Crystal, Space group, Case, Functional, Remark, Result
AlInO3, R3c, -, PBE, doubtful, direction-averaged hole mass mh (harmonic mean) 2.808 m_0
AsGaInN, R3m, (0001) plane strained biaxially by -3%, PBE, -, lattice constant a 3.698 angstrom; lattice parameter c 19.10 angstrom; mass density 6.022 g/cm3; mean nearest-neighbour distance 2.135 angstrom; minimum first-shell distance around As 2.384 angstrom; largest As–ligand distance in the first coordination shell 2.671 angstrom